Calculated properties

Compound	Case	Theory	Remark	Frenkel–Kontorova soliton width for a shear wall [nm]
bilayer of PtSSe (S-Pt-Se from the bottom) on PtSSe (Se-Pt-S from the bottom) sliding from AcB CaB to AcB AbC stacking	sites lettered from the bottom, anions in capitals	optB86b-vdW	the same calculation in r2SCAN+rVV10 missed its lab check; sensitive to the choice of valence shells	2.76
WSSe (S-W-Se upward) sliding atop WSSe (Se-W-S upward) from AbA BcB to AbA CaC stacking	under a vertical pressure of 1 GPa, sites lettered from the bottom, anions in capitals	LDA	the same calculation in r2SCAN+rVV10 missed its lab check	3.23
a bilayer of MoSSe (S-Mo-Se from the bottom) on MoSSe (Se-Mo-S from the bottom) sliding from AbA BcB to AbA CaC stacking	under a vertical pressure of 4 GPa, sites lettered from the bottom, anions in capitals	r2SCAN+rVV10	this method missed its lab check	2.55
antiparallel bilayer of Sb2Te3 sliding from AbCaB CbAcB to AbCaB AcBaC stacking	sites lettered from the bottom, anions in capitals	optB86b-vdW	the same calculation in r2SCAN+rVV10 missed its lab check; sensitive to the choice of valence shells	3.06